the conversion of adsorbed MoCl4 and adsorbed SiCl3 into adsorbed MoCl3 and adsorbed SiCl4 on Si-terminated Mo5Si3(110) was studied in rev-vdW-DF2 (remark: this method missed its lab check; a bond is so stretched that an adsorbate may be little more than its pieces; close to its periodic image, so may depend on the cell's size; the barrier may be far too high, as the path may not begin at the reactant's lowest pose; the path's real top is probably higher; only an estimate, as no saddle converged), where its E_act vs. separately adsorbed reactants equals 1.91 eV.